Relaxed structures from a DFT study of these cases:
- the reaction Hf(tfac)3* + F* + Htfac(g) → Hf(tfac)4* + HF(g) (tfac = trifluoroacetylacetonate) at a top Hf atom (originally bonded to 6 F; already out on the surface, 6.3 Å from its lattice site) on fluorinated monoclinic HfO2(-111), with 18.3 F per nm²
- the reaction Hf(tfac)4* → Hf vacancy + Hf(tfac)4(g) (tfac = trifluoroacetylacetonate) at a top Hf atom (originally bonded to 6 F; already out on the surface, 6.3 Å from its lattice site) on fluorinated monoclinic HfO2(-111), with 18.3 F per nm²
- the reaction Hf* + 4 F* → Hf vacancy + HfF4(g) at a top Hf atom (originally bonded to 6 F; already out on the surface, 6.3 Å from its lattice site) on fluorinated monoclinic HfO2(-111), with 18.3 F per nm²
- the reaction Hf* + 4 F* + 4 Htfac(g) → Hf vacancy + Hf(tfac)4(g) + 4 HF(g) (tfac = trifluoroacetylacetonate) at a top Hf atom (originally bonded to 6 F; already out on the surface, 6.3 Å from its lattice site) on fluorinated monoclinic HfO2(-111), with 18.3 F per nm²
- a top Hf atom (originally bonded to 6 F; already out on the surface, 6.3 Å from its lattice site) carrying 3 tfac (the surface has 3 F fewer; tfac = trifluoroacetylacetonate) on fluorinated monoclinic HfO2(-111), with 18.3 F per nm²
- a top Hf atom (originally bonded to 6 F; already out on the surface, 6.3 Å from its lattice site) carrying 4 tfac (the surface has 4 F fewer; tfac = trifluoroacetylacetonate) on fluorinated monoclinic HfO2(-111), with 18.3 F per nm²

They can include metastable forms and reference structures, such as a clean host or a free molecule. Learned potentials proposed many of the starting structures, and made any amorphous part.

A slab (C20F56H16Hf36O56), relaxed in r2SCAN+rVV10 with the first 48 atoms held:
184
Lattice="11.8704 0 0 -4.9449 11.0328 0 0 0 30" pbc="T T F"
F 9.338 1.95 6.002
F 3.736 5.632 6
F -1.868 9.308 6
F 6.496 1.331 6.55
F 0.893 5.012 6.549
F 7.156 8.689 6.55
F 2.478 2.904 6.79
F 8.741 6.584 6.793
F 3.136 10.257 6.793
F -0.059 2.375 6.91
F 6.208 6.051 6.912
F 0.603 9.726 6.913
F 7.902 3.656 7.112
F 2.297 7.333 7.113
F -3.308 11.009 7.113
F 10.588 0.273 7.436
F 4.982 3.952 7.436
F -0.624 7.63 7.437
O 4.238 0.622 7.831
Hf 9.644 2.478 7.787
O -1.368 4.301 7.831
Hf 4.039 6.155 7.787
O 4.898 7.978 7.832
Hf -1.566 9.832 7.787
Hf 6.326 0.195 8.047
Hf 0.721 3.875 8.045
Hf 6.986 7.552 8.046
Hf 3.796 2.488 8.232
Hf -1.809 6.166 8.234
Hf 4.457 9.844 8.233
F 8.348 0.873 8.5
F 2.743 4.551 8.499
F -2.862 8.229 8.502
Hf 0.484 0.349 8.714
Hf 6.749 4.027 8.713
Hf 1.143 7.705 8.713
F 1.806 2.053 8.871
O 5.873 2.157 8.941
F 8.072 5.729 8.873
O 0.267 5.835 8.941
F 2.467 9.407 8.875
O 6.533 9.512 8.942
O -0.677 2.062 9.205
O 5.588 5.74 9.205
O -0.017 9.419 9.206
O 8.494 3.226 9.455
O 2.889 6.904 9.455
O -2.716 10.583 9.456
O 3.8 2.893 10.177
O -1.802 6.586 10.172
O 4.475 10.284 10.176
O 6.611 0.188 10.479
O 0.984 3.868 10.481
O 7.265 7.562 10.502
O 0.202 0.256 10.803
O 6.48 3.931 10.812
O 0.875 7.62 10.821
Hf 5.506 1.963 11.062
Hf -0.129 5.663 11.113
Hf 6.165 9.328 11.101
O 4.862 7.777 11.239
O 4.214 0.429 11.266
Hf -0.279 2.293 11.256
O -1.386 4.071 11.311
Hf 5.965 5.991 11.283
Hf 0.371 9.672 11.328
Hf 8.539 3.488 11.523
O 4.011 5.349 11.516
Hf 2.925 7.143 11.49
Hf -2.678 10.866 11.522
O 9.647 1.68 11.614
O -1.566 9.057 11.575
Hf 8.365 0.09 11.741
Hf 2.72 3.777 11.735
Hf -2.845 7.481 11.749
O 1.731 1.848 12.016
O 8.018 5.533 11.998
O 2.437 9.207 12.031
O 7.213 1.88 12.306
O 1.624 5.579 12.308
O -3.957 9.303 12.329
O 4.506 2.901 12.646
O -1.194 6.508 12.638
O 5.104 10.18 12.658
O 5.96 6.27 13.33
F -0.213 2.545 13.353
O 0.477 10.032 13.381
O 2.702 0.046 13.626
O 8.671 3.641 13.615
O 3.278 7.328 13.563
O 2.362 3.621 13.847
O -3.245 7.337 13.861
F 0.736 7.469 14
O 3.102 11.023 13.958
Hf 7.671 5.388 14.093
Hf 2.158 9.072 14.134
O 0.194 0.06 14.337
Hf 1.458 1.689 14.293
Hf 7.68 2.079 14.466
Hf 4.482 3.351 14.541
F -0.032 5.119 14.488
F 6.215 8.702 14.502
F 5.604 1.362 14.584
Hf 1.957 5.635 14.568
Hf -3.515 9.364 14.578
Hf 5.2 10.702 14.625
O 6.424 3.773 14.662
Hf -1.266 6.86 14.677
O 4.01 5.244 14.826
F 9.729 1.618 14.87
O -1.496 8.853 14.906
Hf 4.887 7.031 14.991
Hf -0.676 10.688 15.086
F 4 9.054 15.242
F 3.364 1.864 15.39
F 9.268 5.505 15.445
F 6.724 6.279 15.675
F 2.399 7.326 15.74
F 1.128 9.673 15.751
F -2.695 10.805 15.941
F 0.757 2.275 15.95
F 1.853 4.811 16.293
F 7.932 8.605 16.281
F 7.559 1.876 16.356
F -0.349 6.862 16.383
H 10.275 3.535 16.486
F 5.47 10.478 16.613
F 4.63 0.218 16.892
O 4.722 6.791 16.98
F 4.556 4.089 17.176
H -0.304 4.289 17.439
C -1.302 3.844 17.483
H -1.982 4.615 17.858
C 3.984 6.326 17.931
O 3.651 9.198 17.933
O 10.124 1.581 17.974
H 0.703 8.274 18.11
H 2.427 1.45 18.164
C 4.215 4.847 18.28
F 7.46 6.344 18.305
C 10.563 2.677 18.404
C 2.79 8.417 18.397
H 1.277 9.932 18.432
O 0.279 0.177 18.529
C 3.066 7.027 18.642
C 1.404 8.885 18.689
F 3.157 4.267 18.832
Hf 5.142 10.609 18.796
O 6.27 8.802 18.939
C -3.54 10.779 18.907
H 3.491 0.278 18.991
C 2.509 0.743 18.989
H 5.854 1.553 19.063
F 5.245 4.725 19.12
O 8.188 0.531 19.163
C 7.492 8.54 19.183
H 2.415 6.492 19.319
C -3.334 9.431 19.26
C 7.758 7.05 19.407
H -2.345 9.084 19.514
C -0.839 2.864 19.734
F -2.826 6.794 19.709
H 1.18 8.708 19.745
H 2.375 1.305 19.921
C 6.345 1.693 20.029
H 6.791 2.691 20.011
H -0.486 3.844 20.019
C 7.44 0.687 20.169
F 7.005 6.582 20.411
O 10.619 0.658 20.526
O 4.357 9.534 20.508
C 11.019 1.864 20.668
H 5.621 1.645 20.84
C 2.647 10.964 21.35
C 3.524 9.898 21.392
C -0.319 2.129 22.074
H 6.93 0.105 22.184
F 2.914 7.76 22.152
F 0.794 1.396 22.28
F 0.001 3.413 22.281
C 3.462 8.923 22.571
F 10.654 1.772 23
F 4.681 8.653 23.04
F 2.715 9.377 23.585

A slab (C20F56H16Hf36O56), relaxed in r2SCAN+rVV10 with the first 48 atoms held:
184
Lattice="11.8704 0 0 -4.9449 11.0328 0 0 0 30" pbc="T T F"
F 9.338 1.95 6.002
F 3.736 5.632 6
F -1.868 9.308 6
F 6.496 1.331 6.55
F 0.893 5.012 6.549
F 7.156 8.689 6.55
F 2.478 2.904 6.79
F 8.741 6.584 6.793
F 3.136 10.257 6.793
F -0.059 2.375 6.91
F 6.208 6.051 6.912
F 0.603 9.726 6.913
F 7.902 3.656 7.112
F 2.297 7.333 7.113
F -3.308 11.009 7.113
F 10.588 0.273 7.436
F 4.982 3.952 7.436
F -0.624 7.63 7.437
O 4.238 0.622 7.831
Hf 9.644 2.478 7.787
O -1.368 4.301 7.831
Hf 4.039 6.155 7.787
O 4.898 7.978 7.832
Hf -1.566 9.832 7.787
Hf 6.326 0.195 8.047
Hf 0.721 3.875 8.045
Hf 6.986 7.552 8.046
Hf 3.796 2.488 8.232
Hf -1.809 6.166 8.234
Hf 4.457 9.844 8.233
F 8.348 0.873 8.5
F 2.743 4.551 8.499
F -2.862 8.229 8.502
Hf 0.484 0.349 8.714
Hf 6.749 4.027 8.713
Hf 1.143 7.705 8.713
F 1.806 2.053 8.871
O 5.873 2.157 8.941
F 8.072 5.729 8.873
O 0.267 5.835 8.941
F 2.467 9.407 8.875
O 6.533 9.512 8.942
O -0.677 2.062 9.205
O 5.588 5.74 9.205
O -0.017 9.419 9.206
O 8.494 3.226 9.455
O 2.889 6.904 9.455
O -2.716 10.583 9.456
O 3.793 2.893 10.183
O -1.8 6.573 10.17
O 4.477 10.292 10.174
O 6.6 0.203 10.468
O 0.987 3.859 10.487
O 7.267 7.561 10.488
O 0.204 0.256 10.803
O 6.479 3.929 10.813
O 0.871 7.613 10.818
Hf 5.495 1.97 11.063
Hf -0.101 5.653 11.101
Hf 6.156 9.327 11.102
O 4.867 7.773 11.21
O 4.209 0.429 11.281
Hf -0.28 2.289 11.257
O -1.378 4.074 11.337
Hf 5.959 5.989 11.281
Hf 0.367 9.674 11.314
Hf 8.539 3.491 11.524
O 4.014 5.345 11.509
Hf 2.925 7.135 11.501
Hf -2.681 10.856 11.521
O 9.639 1.687 11.595
O -1.574 9.051 11.561
Hf 8.363 0.1 11.728
Hf -2.861 7.483 11.722
Hf 2.716 3.786 11.765
O 1.735 1.834 12.034
O 8.017 5.535 11.999
O 2.419 9.229 11.986
O 7.207 1.884 12.307
O 1.641 5.575 12.311
O -3.967 9.293 12.326
O -1.182 6.535 12.612
O 4.488 2.905 12.665
O 5.103 10.19 12.662
O 5.943 6.246 13.333
F -0.253 2.426 13.355
O 0.465 10.004 13.377
O 3.375 7.454 13.512
O 8.657 3.64 13.627
O -2.245 11.017 13.641
O -3.232 7.326 13.837
O 2.309 3.587 13.881
F 0.81 7.431 13.949
O 3.096 11.022 13.94
Hf 7.656 5.39 14.097
Hf 2.189 9.085 14.084
Hf 1.457 1.642 14.289
F -0.094 4.958 14.289
O 0.203 0.001 14.378
Hf 7.662 2.072 14.466
F 6.188 8.674 14.517
F 5.592 1.336 14.572
Hf 4.46 3.344 14.561
Hf -1.22 6.818 14.584
Hf -3.507 9.32 14.587
Hf 5.199 10.682 14.644
O 6.403 3.765 14.672
O 3.93 5.231 14.794
Hf 1.817 5.527 14.752
F 9.704 1.594 14.907
Hf 4.826 7.015 14.985
O -1.46 8.772 14.966
Hf -0.658 10.636 15.089
F 3.969 9.083 15.303
F 3.355 1.825 15.39
F 9.313 5.535 15.434
F 6.718 6.273 15.663
F 2.554 7.205 15.736
F 1.138 9.575 15.735
F 0.706 2.226 15.932
F -2.656 10.736 15.965
F 0.08 6.543 16.093
F 7.933 8.56 16.283
F 7.511 1.858 16.355
F 1.87 4.595 16.4
H -1.33 3.545 16.584
F 5.478 10.463 16.639
F 4.687 0.178 16.883
O 4.781 6.745 16.999
F 4.563 4.033 17.155
H 8.992 3.902 17.358
C 10.065 3.786 17.536
H -1.408 4.721 17.925
O 9.933 1.505 18.035
C 4.059 6.271 17.951
O 3.681 9.129 17.982
H 2.198 1.729 18.104
H 0.734 8.148 18.134
F 7.61 6.436 18.225
C 4.347 4.801 18.289
C 2.821 8.331 18.423
H 1.284 9.823 18.41
O 0.215 0.277 18.539
C 10.254 2.642 18.468
H 3.43 0.587 18.719
C 3.117 6.946 18.663
C 1.425 8.785 18.695
Hf 5.14 10.552 18.83
C -3.557 10.945 18.831
C 2.427 0.98 18.862
O 6.394 8.829 18.897
F 3.372 4.21 18.966
F 5.474 4.702 18.995
C 7.641 8.646 19.08
C -3.244 9.605 19.134
O 8.144 0.357 19.342
H 2.476 6.394 19.335
C 8.014 7.173 19.265
H -2.221 9.32 19.323
H 5.818 1.333 19.378
F -2.526 6.99 19.394
H 2.367 1.47 19.841
C -1.125 2.871 19.777
H 1.2 8.637 19.756
H -0.866 3.879 20.062
C 7.445 0.424 20.391
C 6.291 1.374 20.361
F 7.432 6.677 20.368
H 6.677 2.391 20.484
O 4.513 9.388 20.545
O 10.598 0.629 20.567
C 10.88 1.864 20.702
H 5.567 1.181 21.15
C 3.699 9.654 21.48
C 2.754 10.659 21.527
C -0.42 2.176 22.085
F 0.766 1.552 22.231
F 3.239 7.457 22.178
F -0.215 3.485 22.286
H 2.125 10.754 22.398
C 3.755 8.628 22.615
F 10.637 1.733 23.049
F 5.011 8.4 23
F 3.049 9.001 23.69

A slab (C20F56H16Hf36O56), relaxed in r2SCAN+rVV10 with the first 48 atoms held:
184
Lattice="11.8704 0 0 -4.9449 11.0328 0 0 0 30" pbc="T T F"
F 9.338 1.95 6.002
F 3.736 5.632 6
F -1.868 9.308 6
F 6.496 1.331 6.55
F 0.893 5.012 6.549
F 7.156 8.689 6.55
F 2.478 2.904 6.79
F 8.741 6.584 6.793
F 3.136 10.257 6.793
F -0.059 2.375 6.91
F 6.208 6.051 6.912
F 0.603 9.726 6.913
F 7.902 3.656 7.112
F 2.297 7.333 7.113
F -3.308 11.009 7.113
F 10.588 0.273 7.436
F 4.982 3.952 7.436
F -0.624 7.63 7.437
O 4.238 0.622 7.831
Hf 9.644 2.478 7.787
O -1.368 4.301 7.831
Hf 4.039 6.155 7.787
O 4.898 7.978 7.832
Hf -1.566 9.832 7.787
Hf 6.326 0.195 8.047
Hf 0.721 3.875 8.045
Hf 6.986 7.552 8.046
Hf 3.796 2.488 8.232
Hf -1.809 6.166 8.234
Hf 4.457 9.844 8.233
F 8.348 0.873 8.5
F 2.743 4.551 8.499
F -2.862 8.229 8.502
Hf 0.484 0.349 8.714
Hf 6.749 4.027 8.713
Hf 1.143 7.705 8.713
F 1.806 2.053 8.871
O 5.873 2.157 8.941
F 8.072 5.729 8.873
O 0.267 5.835 8.941
F 2.467 9.407 8.875
O 6.533 9.512 8.942
O -0.677 2.062 9.205
O 5.588 5.74 9.205
O -0.017 9.419 9.206
O 8.494 3.226 9.455
O 2.889 6.904 9.455
O -2.716 10.583 9.456
O 3.801 2.904 10.185
O -1.804 6.566 10.175
O 4.478 10.292 10.166
O 6.615 0.212 10.515
O 0.993 3.869 10.503
O 7.273 7.534 10.51
O 0.207 0.263 10.805
O 6.49 3.938 10.798
O 0.874 7.613 10.82
Hf 5.471 1.987 11.105
Hf -0.106 5.664 11.122
Hf 6.165 9.32 11.102
O 4.206 0.423 11.248
O 4.861 7.772 11.211
Hf -0.26 2.304 11.256
O -1.392 4.082 11.307
Hf 5.968 5.992 11.307
Hf 0.369 9.676 11.321
Hf 8.548 3.487 11.448
O 4.03 5.357 11.544
Hf 2.929 7.146 11.496
Hf -2.683 10.856 11.523
O 9.65 1.698 11.606
O -1.569 9.046 11.551
Hf 8.376 0.09 11.726
Hf -2.831 7.474 11.746
Hf 2.764 3.773 11.794
O 1.736 1.854 12.038
O 2.425 9.204 12.017
O 8.023 5.481 12.059
O 7.257 1.954 12.33
O 1.643 5.579 12.33
O -3.955 9.279 12.307
O -1.173 6.52 12.643
O 5.081 10.156 12.624
O 4.503 2.878 12.68
F -0.21 2.639 13.326
O 5.985 6.361 13.348
O 0.456 10.028 13.371
F 8.776 3.659 13.637
O 3.275 7.36 13.572
O -2.243 11.027 13.595
O 2.419 3.642 13.914
O -3.234 7.345 13.86
O 3.058 11.013 13.902
Hf 7.62 5.477 14.141
F 0.761 7.475 14.071
Hf 2.149 9.09 14.123
O 0.192 0.087 14.164
Hf 1.433 1.687 14.257
Hf 7.469 1.962 14.449
O 6.51 3.789 14.539
F -0.002 5.159 14.508
F 6.202 8.73 14.509
Hf 2.011 5.63 14.601
Hf -3.524 9.374 14.558
Hf 5.21 10.771 14.595
F 9.631 1.666 14.749
Hf 4.52 3.304 14.717
Hf -1.254 6.886 14.68
O 5.621 1.374 14.769
O -1.484 8.881 14.884
O 4.07 5.275 14.957
Hf -0.668 10.771 15.038
Hf 4.835 7.118 15.072
F 3.264 1.713 15.294
F 3.952 9.18 15.269
F 9.286 5.475 15.417
F 6.646 6.228 15.748
F 2.515 7.316 15.786
F 1.125 9.738 15.756
F 0.672 2.303 15.888
F -2.808 10.801 15.915
F 7.997 8.507 16.24
F 1.792 4.875 16.342
F -0.372 6.897 16.412
F 5.715 10.607 16.439
F 7.83 1.751 16.459
O 4.518 3.28 16.789
F 4.851 7.419 16.962
O 4.445 0.058 17.149
H -0.929 8.534 17.633
H 2.178 2.882 17.697
H -2.494 9.308 17.74
O 6.987 3.869 17.85
C 4.111 3.796 17.873
H -0.01 4.343 17.866
H 1.604 8.665 17.855
C -1.52 9.232 18.23
C -0.855 10.56 18.242
H -1.015 5.696 18.288
F 0.519 0.634 18.408
C 2.806 3.367 18.439
O 9.417 3.519 18.419
C 6.273 4.75 18.436
F 7.986 6.382 18.361
Hf 7.877 2.039 18.542
C 4.906 4.746 18.551
O 2.486 10.994 18.564
O 9.778 1.082 18.668
C -0.527 4.813 18.707
H 2.854 7.75 18.722
C 2.246 8.652 18.736
C 3.087 9.882 18.769
H 2.287 4.22 18.873
C 5.234 10.939 18.922
C 4.459 9.803 19.022
O 5.875 1.881 19.108
F 7.215 9.611 19.051
C -1.565 3.891 19.229
H 4.434 5.428 19.241
C 7.072 5.837 19.166
H -1.661 8.832 19.232
H 4.927 8.843 19.167
C 6.74 10.851 19.191
H 3.007 2.66 19.252
C 4.286 0.143 19.511
H 0.187 5.115 19.47
H 1.596 8.652 19.616
F 6.3 6.817 19.652
C 5.107 1.188 19.853
F 7.732 5.293 20.215
H -1.186 10.71 20.332
F 0.04 0.198 20.473
O 8.231 2.336 20.537
C -1.565 3.492 20.597
C 9.276 2.779 21.146
H -0.766 3.829 21.239
C 5.163 1.564 21.346
F 5.426 2.865 21.497
F 6.128 0.864 21.964
F 4.007 1.305 21.978
C 9.262 2.444 22.634
F 9.22 1.114 22.8
F 8.176 2.967 23.218
F 10.342 2.907 23.275

A slab (C20F56H16Hf36O56), relaxed in r2SCAN+rVV10 with the first 48 atoms held:
184
Lattice="11.8704 0 0 -4.9449 11.0328 0 0 0 30" pbc="T T F"
F 9.338 1.95 6.002
F 3.736 5.632 6
F -1.868 9.308 6
F 6.496 1.331 6.55
F 0.893 5.012 6.549
F 7.156 8.689 6.55
F 2.478 2.904 6.79
F 8.741 6.584 6.793
F 3.136 10.257 6.793
F -0.059 2.375 6.91
F 6.208 6.051 6.912
F 0.603 9.726 6.913
F 7.902 3.656 7.112
F 2.297 7.333 7.113
F -3.308 11.009 7.113
F 10.588 0.273 7.436
F 4.982 3.952 7.436
F -0.624 7.63 7.437
O 4.238 0.622 7.831
Hf 9.644 2.478 7.787
O -1.368 4.301 7.831
Hf 4.039 6.155 7.787
O 4.898 7.978 7.832
Hf -1.566 9.832 7.787
Hf 6.326 0.195 8.047
Hf 0.721 3.875 8.045
Hf 6.986 7.552 8.046
Hf 3.796 2.488 8.232
Hf -1.809 6.166 8.234
Hf 4.457 9.844 8.233
F 8.348 0.873 8.5
F 2.743 4.551 8.499
F -2.862 8.229 8.502
Hf 0.484 0.349 8.714
Hf 6.749 4.027 8.713
Hf 1.143 7.705 8.713
F 1.806 2.053 8.871
O 5.873 2.157 8.941
F 8.072 5.729 8.873
O 0.267 5.835 8.941
F 2.467 9.407 8.875
O 6.533 9.512 8.942
O -0.677 2.062 9.205
O 5.588 5.74 9.205
O -0.017 9.419 9.206
O 8.494 3.226 9.455
O 2.889 6.904 9.455
O -2.716 10.583 9.456
O 3.802 2.914 10.183
O -1.785 6.599 10.167
O 4.481 10.306 10.173
O 6.611 0.185 10.501
O 1.008 3.873 10.505
O 7.269 7.566 10.482
O 0.21 0.267 10.797
O 6.482 3.944 10.816
O 0.881 7.621 10.822
Hf 5.484 1.992 11.113
Hf -0.097 5.653 11.118
Hf 6.146 9.324 11.083
O 4.21 0.417 11.248
Hf -0.268 2.308 11.249
O 4.853 7.773 11.175
O -1.389 4.084 11.251
Hf 5.97 6.003 11.283
Hf 0.385 9.672 11.321
Hf 8.546 3.496 11.512
Hf 2.928 7.149 11.503
Hf -2.668 10.882 11.483
O 9.673 1.677 11.646
O 4.043 5.359 11.571
O -1.563 9.062 11.591
Hf 8.362 0.097 11.74
Hf -2.831 7.469 11.715
Hf 2.776 3.776 11.795
O 1.748 1.853 12.032
O 8.013 5.553 11.99
O 2.447 9.209 12.039
O 7.238 1.898 12.284
O 1.65 5.591 12.327
O -3.956 9.298 12.277
O -1.2 6.503 12.635
O 4.466 2.81 12.695
O 5.079 10.083 12.669
F -0.173 2.738 13.3
O 6.002 6.434 13.334
O 0.512 10.055 13.374
O 8.713 3.684 13.587
O 3.323 7.37 13.579
O -2.287 11.003 13.63
O 2.41 3.675 13.93
O -3.248 7.377 13.874
O 8.079 0.043 13.953
F 0.761 7.519 13.953
O 0.164 0.16 14.051
Hf 7.676 5.412 14.073
Hf 1.425 1.751 14.234
Hf 2.201 9.106 14.156
Hf 7.698 2.154 14.439
O 6.407 3.832 14.428
Hf -3.489 9.428 14.367
F 0 5.145 14.455
Hf 1.968 5.684 14.649
Hf 5.231 10.797 14.582
F 5.678 1.36 14.707
Hf 4.475 3.383 14.744
Hf -1.238 6.881 14.657
F 9.765 1.699 14.796
F 6.399 8.802 14.807
O -1.515 8.884 14.87
O 4.041 5.323 14.987
Hf 4.909 7.1 14.993
Hf -0.647 10.696 15.016
F 3.289 1.644 15.26
F 4.07 9.14 15.263
F 9.306 5.5 15.385
F 6.72 6.255 15.712
F 2.389 7.445 15.738
F 1.202 9.844 15.751
F 0.669 2.318 15.866
F -3.224 10.479 16.001
F 7.736 2.29 16.337
F -0.2 6.872 16.284
F 1.824 4.856 16.354
F 5.656 10.753 16.525
F 4.82 3.12 16.62
H -1.375 3.766 16.728
F -0.736 10.869 16.909
O 4.751 7.218 17.024
F -2.742 7.608 17.077
H 6.317 0.856 17.651
C -1.727 4.028 17.723
H 9.14 4.456 17.671
O 6.759 8.961 17.777
H 4.242 4.668 17.915
H 3.294 1.583 18.043
O 10.462 1.728 18.055
H 2.037 2.808 18.124
C 5.153 6.566 18.065
H -1.075 4.792 18.152
C 7.184 7.886 18.278
O 3.694 10.98 18.252
C -3.16 7.813 18.378
O 0.757 0.622 18.464
C 10.12 2.812 18.58
C 4.24 5.526 18.594
H 3.22 5.914 18.6
C 6.424 6.775 18.605
C 6.447 0.703 18.717
C 2.589 2.076 18.718
Hf 5.806 10.705 18.71
F -2.581 8.926 18.788
C 2.663 10.844 18.988
H 6.68 1.686 19.142
F -2.709 6.792 19.103
H 5.526 0.333 19.161
C 1.653 1.049 19.253
H 6.827 6.035 19.283
H 3.153 2.566 19.51
H 4.533 5.2 19.589
O 4.78 9.066 19.666
C 9.727 2.915 19.944
C 2.603 9.912 20.038
C 3.655 9.045 20.246
H 9.412 3.87 20.336
O 7.077 9.883 20.287
O 10.218 0.655 20.483
C 1.802 0.535 20.556
H 1.7 9.81 20.621
C 9.804 1.831 20.776
F 2.446 7.103 20.902
C -3.86 10.447 20.93
H 2.575 0.918 21.203
C 3.458 7.917 21.27
F 4.554 7.169 21.401
F -3.06 8.459 21.899
C 9.389 1.948 22.241
C -3.495 9.695 22.212
F 8.348 1.134 22.487
F 3.148 8.422 22.471
F 9.021 3.193 22.575
F -2.528 10.302 22.914
F 10.394 1.583 23.045
F 7.308 9.564 23.004

A slab (C20F56H16Hf36O56), relaxed in r2SCAN+rVV10 with the first 48 atoms held:
184
Lattice="11.8704 0 0 -4.9449 11.0328 0 0 0 30" pbc="T T F"
F 9.338 1.95 6.002
F 3.736 5.632 6
F -1.868 9.308 6
F 6.496 1.331 6.55
F 0.893 5.012 6.549
F 7.156 8.689 6.55
F 2.478 2.904 6.79
F 8.741 6.584 6.793
F 3.136 10.257 6.793
F -0.059 2.375 6.91
F 6.208 6.051 6.912
F 0.603 9.726 6.913
F 7.902 3.656 7.112
F 2.297 7.333 7.113
F -3.308 11.009 7.113
F 10.588 0.273 7.436
F 4.982 3.952 7.436
F -0.624 7.63 7.437
O 4.238 0.622 7.831
Hf 9.644 2.478 7.787
O -1.368 4.301 7.831
Hf 4.039 6.155 7.787
O 4.898 7.978 7.832
Hf -1.566 9.832 7.787
Hf 6.326 0.195 8.047
Hf 0.721 3.875 8.045
Hf 6.986 7.552 8.046
Hf 3.796 2.488 8.232
Hf -1.809 6.166 8.234
Hf 4.457 9.844 8.233
F 8.348 0.873 8.5
F 2.743 4.551 8.499
F -2.862 8.229 8.502
Hf 0.484 0.349 8.714
Hf 6.749 4.027 8.713
Hf 1.143 7.705 8.713
F 1.806 2.053 8.871
O 5.873 2.157 8.941
F 8.072 5.729 8.873
O 0.267 5.835 8.941
F 2.467 9.407 8.875
O 6.533 9.512 8.942
O -0.677 2.062 9.205
O 5.588 5.74 9.205
O -0.017 9.419 9.206
O 8.494 3.226 9.455
O 2.889 6.904 9.455
O -2.716 10.583 9.456
O 3.816 2.921 10.173
O -1.798 6.597 10.18
O 4.475 10.286 10.176
O 6.619 0.192 10.496
O 1.007 3.885 10.514
O 7.269 7.556 10.513
O 0.209 0.262 10.802
O 6.48 3.941 10.822
O 0.879 7.629 10.808
Hf 5.512 1.974 11.113
Hf -0.152 5.662 11.11
Hf 6.159 9.337 11.1
O 4.205 0.417 11.198
O -1.395 4.073 11.242
O 4.866 7.777 11.215
Hf -0.274 2.307 11.259
Hf 5.984 5.987 11.308
Hf 0.37 9.682 11.314
Hf 8.531 3.485 11.541
Hf 2.944 7.196 11.452
Hf -2.673 10.866 11.496
O 9.676 1.679 11.624
O 4.021 5.374 11.6
O -1.555 9.038 11.597
Hf 2.777 3.742 11.744
Hf 8.362 0.122 11.751
Hf -2.841 7.462 11.772
O 1.746 1.851 12.037
O 8.02 5.544 12.031
O 2.421 9.216 12.039
O 7.244 1.898 12.331
O 1.638 5.641 12.299
O -3.964 9.282 12.314
O 4.449 2.781 12.661
O -1.201 6.441 12.686
O 5.076 10.133 12.67
F -0.143 2.757 13.315
O 6.005 6.343 13.358
O 0.502 10.165 13.371
O -2.278 10.985 13.546
O 8.756 3.66 13.582
O 3.288 7.389 13.584
O 8.075 0.016 13.92
O 2.4 3.725 13.883
O -3.233 7.391 13.913
F 0.688 7.616 13.854
O 0.13 0.158 14.081
Hf 7.74 5.359 14.141
Hf 2.153 9.17 14.146
Hf 1.431 1.696 14.252
O 6.408 3.816 14.335
Hf 2.046 5.762 14.309
F 6.246 8.753 14.525
Hf -3.541 9.457 14.467
Hf 7.773 2.167 14.623
Hf 5.167 10.748 14.618
Hf 4.504 3.439 14.651
Hf -1.238 6.972 14.733
F 9.845 1.683 14.751
F 0.164 5.293 14.794
F 5.788 1.409 14.878
O -1.563 8.96 14.948
O 3.952 5.347 14.958
Hf 4.949 7.084 14.967
Hf -0.689 10.76 15.018
F 3.405 1.731 15.084
F 4.001 9.08 15.333
F 9.367 5.547 15.436
F 6.692 6.219 15.745
F 2.126 7.262 15.704
F 1.096 9.753 15.747
F 1.992 0 15.766
F 0.873 2.528 15.875
F 8.13 3.339 16.127
O 8.19 0.648 16.413
F 7.873 8.879 16.382
F 6.089 10.57 16.413
F -0.501 7.064 16.493
F 4.651 3.335 16.585
F 4.315 0.049 16.91
O 4.531 7.031 16.944
H 6.519 2.437 17.248
H 2.867 4.814 17.306
C 7.629 0.591 17.557
C 4.324 6.224 17.925
H 2.203 6.364 17.855
C 6.647 1.646 17.969
H 3.291 2.427 18.025
C 2.969 5.613 18.047
O 1.331 0.426 18.246
H 5.682 1.172 18.155
Hf 6.996 9.804 18.231
O 4.88 9.379 18.336
O 6.821 7.681 18.389
H 9.536 2.773 18.495
O 10.797 0.647 18.65
C 2.835 10.628 18.564
H 1.74 2.845 18.753
O -2.898 9.028 18.801
H 6.984 2.09 18.91
C 2.648 2.26 18.895
C 5.314 5.918 18.853
C 3.796 9.699 18.897
C 2.313 0.813 18.958
H 2.826 5.174 19.031
C 6.499 6.633 18.991
F -0.513 7.775 19.163
H 2.055 10.705 19.31
F 8.726 5.997 19.444
C 9.911 2.656 19.51
C -1.995 9.597 19.477
H 5.117 5.122 19.554
C 10.597 1.337 19.674
H -1.244 3.459 19.712
C -1.856 10.955 19.705
H 3.19 2.585 19.783
F 2.655 7.894 19.947
C 7.53 6.14 20.025
C -0.959 8.637 20.075
H 9.106 2.773 20.238
C 3.499 8.916 20.203
H 3.907 0.291 20.303
O 6.99 9.878 20.292
F 7.195 4.946 20.556
F 0.105 9.293 20.58
F 4.615 8.392 20.717
C 11.006 0.922 20.975
F 7.642 7.014 21.027
F -1.508 7.936 21.08
F 2.935 9.673 21.155
C 6.673 10.746 21.179
H 10.804 1.56 21.822
F -3.494 10.055 22.649
C 7.058 10.298 22.588
F 6.418 9.169 22.912
F 11.712 0.187 23.516
